Task: estimate the r²SCAN result for a substitutional In impurity at the Ag site (In_Ag) (site 3 of 3) in rhombohedral Ag₃Cu₃Al [No. 160] (substitution level 1/12).
Answer: mean density of states in a window of roughly ±0.4 eV centred on EF 0.276 states/eV per atom

Q: What does r²SCAN give for monoclinic Cd₃Zn₂S₂Te₃ [No. 8]?
A: The unit-cell parameter a is 7.463 angstrom, the lattice parameter b is 4.309 angstrom and the lattice constant c is 17.92 angstrom.

Task: estimate the PBEsol result for a substitutional Er impurity at the Sr site (Er_Sr) in layered perovskite strontium orthotitanate (substitution level 1/10).
Answer: unit-cell parameter a 3.869 angstrom, lattice constant c 12.40 angstrom, average distance from the dopant site to its 9 nearest neighbors 2.564 angstrom and lattice volume change on a per-atom basis -0.858 %

Task: estimate the HISS result for a (010) slab of orthorhombic K₂AuCoO₄ [No. 38] (t_film = 11.1 Å).
Answer: calculated band gap 3.8 eV